DFT results

a rearranged form of hydroxylated tetragonal SrTiO3(001), SrO-ended, with OH that bridge two Sr and lattice OH, after adsorbing 0.8 HF per nm², 1.21 nm² cell by r²SCAN+rVV10 (remark: a rebuilt layer, which a real surface needn't reach) => mean Bader charge (added F bonded to 2 Sr) -0.85 e, mean F-Sr bond length (added F bonded to 2 Sr) 2.454 Å
I-covered W(110) at a coverage of 7.1 I atoms/nm², starting from the clean surface, in-plane supercell area: 0.85 nm2 by r²SCAN+rVV10 => mean Bader charge (added I bonded to 3 W) -0.40 e, mean I-W bond length (added I bonded to 3 W) 2.883 Å
Ge(100)-(2×1):H (one H on each dimer atom) with 1.6 H per nm² replaced by Cl, in-plane supercell area: 1.28 nm2 by r²SCAN+rVV10 => mean Bader charge (added Cl bonded to 1 Ge) -0.57 e, mean Cl-Ge bond length (added Cl bonded to 1 Ge) 2.189 Å
β-Si3N4(0001) with 6.0 OH and 6.0 NH per nm², after adsorbing 1.3 HF per nm², 1.50 nm² cell by r²SCAN+rVV10 (remark: a rebuilt layer, which a real surface needn't reach; the starting surface has a lower form) => mean Bader charge (added F bonded to 1 Si) -0.89 e, mean F-Si bond length (added F bonded to 1 Si) 1.608 Å